DFT-r2SCAN gives trigonal CaLaP2Pt2 (space group P-3m1) a ρ of 8.51 g/cm^3, a ΔE vs. competing phases of 7 meV per atom, a cohesive energy (E_coh) of 5.44 eV atom⁻¹ and a N(E_F) of 0.19 per eV per atom.